{"formula": "the reaction COH* → CO* + H* on Rh(100)", "xc": "r2SCAN+rVV10//rev-vdW-DF2", "remark": "the same calculation in rev-vdW-DF2 missed its lab check", "activation barrier from the adsorbed reactant [eV]": 1.03}
{"formula": "HCO adsorbed on Ru(10-15) precovered with 1.8 PhEt per nm²", "case": "1.69 nm² cell, PhEt: ethylbenzene", "xc": "RPBE//rev-vdW-DF2", "remark": "the same calculation in rev-vdW-DF2 missed its lab check on clean surfaces; the clean surface's cell may differ in width", "change in adsorption energy from the clean surface (positive if weaker) [eV]": -0.11}
{"formula": "wurtzite zinc monoxide", "case": "Cu-on-Zn substitution paired with a Na-on-Zn substitution, charge 0, Cs symmetry, atom: the defect's Na, with 4 O as neighbours", "xc": "HSE06 at r2SCAN's lattice", "single-atom (Einstein) wavenumber (stiffest axis, with all other atoms held) [cm-1]": 288}
{"formula": "Ta_3 cluster on uncovered β-Si₃N₄(0001)", "case": "before reaction with the surface", "xc": "rev-vdW-DF2", "remark": "the same calculation in r2SCAN+rVV10 missed its lab check; rests on an intact structure that is metastable against reacting with the surface; the surface is metastable, as it has a lower form", "energy of the heaped or upright form less the flat-lying form [eV]": 3.81}
{"formula": "h-BN", "sg": "P63/mmc", "case": "Al on B's site next to Be on B's site, at the measured lattice, charge 0, spin 1/2, about C1 symmetry, nucleus: Al with 4 N at 1.75 to 2.03 Å, part of the defect, 1.79 Å from the atom with the most spin", "xc": "DD-PBE0 on HSE06 geometries", "remark": "the sign means little, as η is near 1", "quadrupole coupling eQVzz/h of ²⁷Al [MHz]": -12.8}
{"formula": "reaction Al(CH₃)₂Cl* → Al(CH₃)Cl* + CH₃* on Al/Ir-terminated IrAl(110) precovered with 9.8 F per nm²", "case": "A = 1.02 nm²", "xc": "harmonic transition-state theory on RPBE//rev-vdW-DF2", "remark": "the surface itself rearranges; the layer rearranges into a higher form than its reference, and a lower one may exist; an adsorbed state may be short-lived; it may split as it lands; the layer has a lower arrangement that the search missed; the barrier may be too high, as the path starts above the reactants' lowest state; the saddle has no imaginary mode on a rigid slab; the search may have missed a lower arrangement of the layer; may include a further rebuilding of the surface; an earlier saddle may be higher; may be too fast, as any rise to the separated fragments isn't counted; further bonds break past the saddle", "log10 of the forward rate constant in s⁻¹ (200 °C)": 8.0, "log10 of the forward rate constant in s⁻¹ (300 °C)": 8.9, "log10 of the forward rate constant in s⁻¹ (400 °C)": 9.5}
{"formula": "hafnium zirconate", "sg": "Pc, No. 7", "case": "Al-on-Hf substitution paired with a H interstitial defect, polar orthorhombic phase, Hf and Zr in alternate (001) planes, charge +1, spin 1/2, about C1 symmetry, nucleus: Hf with 7 O at 2.08 to 2.22 Å, 2.13 Å from the atom with the most spin", "xc": "PBEsol on HSE06 geometries", "remark": "a lower, rearranged state exists", "net spin on the atom (in its Voronoi cell) [electrons]": -0.012}
{"formula": "SiO₂ on (001)-oriented Ge", "case": "O atom (bonded to 1 P at 1.61 Å and 1 Si at 1.64 Å with an angle of 140°; bonded to the added P; 0.8 Å into the amorphous SiO2 from the interface) at a Ge dangling bond (backed by two Ge and one O) with P in place of the Ge (charge 0; 0.6 Å into the Ge from the interface) in a stack", "xc": "PBEsol ΔSCF on HSE06 geometries", "remark": "atoms' shifts narrowly missed their lab check; one small model of the interface", "core-level O 1s binding-energy shift (relative to the same atom without the defect) [eV]": 0.93, "initial-state part of the O 1s shift (relative to the same atom without the defect) [eV]": 0.96, "final-state (screening) part of the O 1s shift (relative to the same atom without the defect) [eV]": -0.03}
{"formula": "amorphous In-Ga-Zn oxide (In:Ga:Zn = 1:3:6)", "case": "H atom (of a hydroxyl; nearest O at 0.995 and 1.65 Å; its O has Zn at 1.96 Å (which has 5 O), Ga at 2.07 Å (4 O), Zn at 2.09 Å (4 O)) at interstitial H (charge -1; as a hydroxyl; nearest metals Zn at 2.4 Å, In at 2.6 Å, Ga at 2.6 Å, Ga at 2.6 Å and Zn at 2.7 Å)", "xc": "LAK on r2SCAN geometries", "remark": "such values missed their lab check, which had only other elements; a learned potential made the glass; metals trap two of the electrons, and in HSE06 such forms are almost never as stable as charge +1", "quadrupole coupling C_Q of ²H [MHz]": 0.197, "field-gradient asymmetry η": 0.06}
{"formula": "TiF₃–F bond-breaking step TiF₄* → TiF₃* + F* on Al-terminated Al₃Ti(110) with 7.1 CH₃ nm⁻² preadsorbed", "case": "A = 1.4 nm²", "xc": "rev-vdW-DF2", "remark": "the layer has a lower arrangement that the search missed; counts from the reactant's rearranged layer; the top may be too high, as its layer is in a higher form than the reactant's; the search may have missed a lower arrangement of the layer; the layer is metastable", "Ti-F distance in the transition state (breaking bond) [Å]": 2.47, "magnitude of the transition state's imaginary frequency (rigid slab) [cm-1]": 44, "net Bader charge on the adsorbate in the transition state [e]": -1.75, "zero-point correction to the forward barrier [eV]": 0.00}
{"formula": "wurtzite beryllium monoxide", "sg": "P6₃mc, No. 186", "case": "B-on-Be substitution, total magnetic moment 0 μB for q = +1 and 1 μB for q = 0", "xc": "r²SCAN", "remark": "one charge is never the lowest (negative U); one vibration describes it poorly; from an extrapolated curve; such values missed their lab check", "Huang Rhys factor (charge 0, from the geometry of charge +1)": 44}
{"formula": "clean Au(111)", "case": "ordered monolayer of the phosphonic acid C10H6F17O3P (R-PO(OH)2 → RPO3* + H2, R = 1H,1H,2H,2H-perfluorodecyl)", "xc": "r2SCAN+rVV10 on rev-vdW-DF2 geometries", "remark": "this kind of calculation missed its lab check; without the herringbone reconstruction", "packing density with the lowest energy per molecule (out of 2.29, 2.75 and 3.43) [molecules/nm²]": 2.75}
{"formula": "non-crystalline In-Ga oxide of metal composition In:Ga = 2:1", "case": "O atom (bonded to 2 In and 1 Ga at 1.85 to 2.12 Å), pristine, quenched model 8", "xc": "r2SCAN with semicore states", "remark": "such values missed their lab check; a learned potential made the glass", "quadrupole coupling C_Q of ¹⁷O [MHz]": 5.90}
{"formula": "one Na adatom on bare α-quartz SiO₂(0001) with a siloxane-closed (Si–O–Si) termination", "xc": "PBEsol", "remark": "the same calculation in r2SCAN+rVV10 missed its lab check on metal adatoms", "adsorption energy from the free atom (negative if bound) [eV]": -0.189}
{"formula": "a 4-atom Mn cluster on Ir(111)", "case": "unreacted with the surface", "xc": "r2SCAN+rVV10", "remark": "this method missed its lab check", "energy of the heaped or upright form less the flat-lying form [eV]": 2.03}
{"formula": "a 2-atom Au cluster on bare RuAl(110)", "case": "unreacted with the surface", "xc": "PBEsol", "remark": "the same calculation in r2SCAN+rVV10 missed its lab check", "energy of the heaped or upright form less the flat-lying form [eV]": 1.71}
{"formula": "the gas-phase insertion WBr5 + GeH2 → W(GeH2Br)Br4", "xc": "r2SCAN-D4//ωB97X-D3(BJ)", "remark": "the same calculation in ωB97M-V missed its lab check on transition metals' reaction enthalpies; strong spin-orbit coupling is left out; the bond is only partly broken in the product", "reaction enthalpy at 298 K [kJ/mol]": -201.6}
{"formula": "reaction H2O* + O* → 2 OH* on Si-terminated TaSi2(10-12) precovered with 11.8 O per nm²", "case": "A = 1.53 nm²", "xc": "rev-vdW-DF2", "remark": "this method missed its lab check on clean surfaces' barriers; the layer has a lower arrangement that the search missed; the surface itself rearranges; the layer rearranges into a lower form than its reference; the barrier may be too low, as DFT didn't follow the whole path", "energy of the transition state less that on the clean surface, both relative to the gas [eV]": -0.31}
{"formula": "clean Pt(111)", "case": "surface Pt atom (bonded to 9 Pt, and to Co of the adsorbate; level with the adsorbate-free surface's top heavy atom) beside the adsorbed product of the step CoCp(CO)2 → Co(C5H5)(CO)* + CO*, adsorbed at a surface density of 0.94 × 10¹⁴ per cm²", "xc": "RPBE ΔSCF on r2SCAN+rVV10 geometries", "remark": "its lab check passed, but had no case like this; not fully relaxed in its magnetic state; the product may have lower forms", "core-level Pt 4f7/2 binding energy (from the Fermi level, calibrated to one measured line) [eV]": 71.07, "core-level Pt 4f7/2 binding-energy shift (relative to the substrate's own line) [eV]": 0.01}
{"formula": "hydroxylated α-phase Al₂O₃ (11̄02) bearing 4.1/nm² terminal OH and 4.1/nm² bridging OH", "case": "ordered monolayer of the aminosilane C8H21NSi (O-H* + R-SiMe2(NMe2) → O-SiMe2R* + HNMe2, R = butyl), areal density 2.05 nm⁻², 1-molecule supercell", "xc": "r2SCAN+rVV10 on rev-vdW-DF2 geometries", "remark": "this kind of calculation missed its lab check; such changes were mostly too negative", "change in work function on coating (the step in the vacuum level, with no band bending) [eV]": 0.21}
{"formula": "aqueous-phase reaction between H₂O and SiF(OH)(GeH₃)₂ forming SiF(OH)₂(GeH₃) and GeH₄", "case": "undissociated solutes at 1 mol L⁻¹ in pure water, no explicit solvent molecules", "xc": "ωB97M-V/SMD//B3LYP-D4", "remark": "checked against only a few measurements", "Gibbs energy of reaction at 25 °C [kJ/mol]": -112.3, "electronic energy of reaction [kJ/mol]": -95.5}
{"formula": "monoclinic hafnium(IV) oxide", "case": "Al-on-Hf substitution paired with a W-on-Hf substitution, charge 0, spin 1/2, about C1 symmetry, nucleus: O with 1 W at 2.16 Å, 2 Hf at 2.16 to 2.37 Å, 1 Al at 2.18 Å and 1 O at 2.47 Å, 2.16 Å from the atom with the most spin", "xc": "DD-PBE0 on HSE06 geometries", "isotropic ¹⁷O hyperfine coupling a [MHz]": 0.41, "axial ¹⁷O hyperfine coupling b (A∥ = a + 2b) [MHz]": -3.96, "quadrupole coupling eQVzz/h of ¹⁷O [MHz]": 2.21, "net spin on the atom (in its Voronoi cell) [electrons]": 0.023}
{"formula": "one calcium atom on an unsupported 1H-WSe₂ monolayer with two neighbouring columns of selenium removed", "case": "adatom binding site, substrate supercell of 77 atoms", "xc": "HSE06+rVV10 on r2SCAN+rVV10 geometries", "highest filled level relative to the vacuum (on the atom's side) [eV]": -4.96, "lowest empty level relative to the vacuum (on the atom's side) [eV]": -3.75}
{"formula": "InMe3 adsorbed on GaAs(100)-(2×2), ending in As dimers with one H each", "case": "coverage 0.78 per nm², intact", "xc": "r2SCAN+rVV10", "remark": "at best metastable, as a reacted form is lower in r2SCAN+rVV10", "deformation energy of the surface [eV]": 0.05, "deformation energy of the adsorbate [eV]": 0.09, "interaction energy of the deformed adsorbate and surface [eV]": -1.01, "nonlocal dispersion term of the adsorption energy [eV]": -0.37}
{"formula": "(100) barium difluoride surface", "sg": "Fm3̄m, No. 225", "case": "fluorite-type structure, 15.5 Å slab, relaxed in the 1×1 cell, a cut that shares one atomic plane's atoms between the two sides, with F outermost on both sides", "xc": "r²SCAN", "remark": "may be a surface state", "depth of the highest filled level below the vacuum level [eV]": 7.63}
{"formula": "hexagonal La2O3", "sg": "P-3m1", "case": "Ge on La's site, charge -2, spin 1/2, about C1 symmetry, nucleus: La with 7 O at 2.34 to 2.88 Å and 1 Ge at 3.25 Å, 3.25 Å from the atom with the most spin", "xc": "DD-PBE0 on HSE06 geometries", "remark": "this charge is never the stable one; the isotropic part lacks core polarization", "isotropic ¹³⁹La hyperfine coupling a [MHz]": -9.03, "axial ¹³⁹La hyperfine coupling b (A∥ = a + 2b) [MHz]": 0.84}
{"formula": "non-crystalline In-Zn oxide of metal composition In:Zn = 2:1", "case": "O atom (bonded to 3 In and 1 Zn; 3.30 Å from the defect) at an O vacancy holding one H (charge -1; as H on metal; the missing O was bonded to 3 In; nearest metals In at 1.8 Å, In at 2.1 Å, In at 2.7 Å, In at 3.5 Å and In at 3.6 Å)", "xc": "LAK on r2SCAN geometries", "remark": "such values missed their lab check; a learned potential made the glass; it may ionize in a larger cell; metals trap two of the electrons, and in HSE06 such forms are almost never as stable as charge +1", "quadrupole coupling C_Q of ¹⁷O [MHz]": 1.71}
{"formula": "zinc-blende cadmium(II) telluride", "sg": "F4̄3m, No. 216", "case": "Na-on-Cd substitution paired with a H interstitial defect, C3v-symmetric defect, net charge 0", "xc": "r²SCAN", "bond length H-Te (at the defect, 64-site cell, one k-point) [Å]": 1.663, "mean distance from Na to 3 Te neighbours (for the defect's Na, 64-site cell, one k-point) [Å]": 2.996, "net spin moment [μB]": 0}
{"formula": "the sixth intermediate in the aqueous cleavage of the Si-N bond of Si(NH2)F2-N(SiH3)2 (a cluster model of silicon nitride) by water (helped by NH3)", "case": "3 further explicit waters, etchant at 1 mol/L, associative path; at this point: adduct", "xc": "ωB97M-V/SMD//B3LYP-D4", "Si-N Wiberg bond order (bond to the leaving group)": 0.43, "intrinsic atomic orbital charge on the central Si [e]": 1.86, "intrinsic atomic orbital charge on the leaving N [e]": -1.10}
{"formula": "gas-phase abstraction MoHCp(CO)3 + CH3 → MoCp(CO)3 + CH4", "xc": "PW6B95-D3(BJ)//ωB97X-D3(BJ)", "remark": "the same calculation in ωB97M-V missed its lab check on activation energies", "activation enthalpy at 298 K (from separated reactants, doublet path) [kJ/mol]": -3.1}
{"formula": "amorphous GeS2", "case": "reaction S-S + CH3OH → S-OCH3 + H-S of one molecule with one S-S bond, at one 2.06 Å bond picked for a low product, with the attacked S bonded to 1 S and 1 Ge, and the leaving S to 1 S and 1 Ge at an angle of 95° to the bond", "xc": "r2SCAN+rVV10", "remark": "this method missed its lab check on reaction energies; a learned potential made the glass", "free energy of reaction (each gas at 1 bar, 25 °C) [eV]": 0.94, "free energy of reaction (each gas at 1 bar, 400 °C) [eV]": 1.55, "free energy of reaction (each gas at 1 bar, 900 °C) [eV]": 2.31}
{"formula": "cubic diindium trioxide", "case": "Ni-on-In substitution, site In (S₆), q = -1, 2 unpaired electrons, free-carrier scattering off", "xc": "PBEsol (partly with r2SCAN force constants) + T-matrix and Boltzmann transport", "remark": "the same calculation in r2SCAN missed its lab check on dopants that give free carriers; the defect's scattering is probably a little low; leaves out scattering by the defect's spin or reorientation", "lattice thermal conductivity at 300 K (1e17 defects/cm³) [W/(m K)]": 12.8, "lattice thermal conductivity at 300 K (1e18 defects/cm³) [W/(m K)]": 12.8, "lattice thermal conductivity at 300 K (1e19 defects/cm³) [W/(m K)]": 12.7, "lattice thermal conductivity at 300 K (1e20 defects/cm³) [W/(m K)]": 12.3, "lattice thermal conductivity at 300 K (1e21 defects/cm³) [W/(m K)]": 9.89}